Compound & Space group & System & Method & Remark & Result \\
\hline
copper thiophosphate & P-43m & neutral sulfur-on-copper antisite, 32 atoms per supercell & HSE & doubtful: the run may have ended in a false, metastable or unconverged electronic or spin state & density of states within about 0.4 eV of the Fermi level 0.154 states/eV per atom \\
In5GaN6 & Cm & neutral N vacancy (site 5 of 6), 36-atom cell & r²SCAN & - & mean outward shift of the defect site's first shell of neighbours -0.003 Å; largest shift of a host atom 0.308 Å \\